DFT results

ScNi (space group Pm-3m), (221) surface, no spin | r²SCAN | work function 3.4 eV